Computed values

formula	space group	method	atomic volume [Å³ per atom]
Ba2GaSi3	P-6m2	DFT-PBEsol	25.0